{"formula": "10:1:1 amorphous In-Ga-Zn oxide (In:Ga:Zn atomic ratio)", "xc": "DFT-r2SCAN", "remark": "a learned potential made the glass", "mean O coordination number": 3.65}
{"formula": "1:3:2 amorphous In-Ga-Zn oxide (In:Ga:Zn atomic ratio)", "xc": "DFT-r2SCAN", "remark": "a learned potential made the glass", "mean O coordination number": 3.31}
{"formula": "4:1:1 amorphous In-Ga-Zn oxide (In:Ga:Zn atomic ratio)", "xc": "DFT-r2SCAN", "remark": "a learned potential made the glass", "mean O coordination number": 3.64}
{"formula": "amorphous Al-Sn-Zn oxide (Al:Sn:Zn = 1:2:4)", "xc": "DFT-r2SCAN", "remark": "a learned potential made the glass; not checked against measurements", "mean O coordination number": 3.49}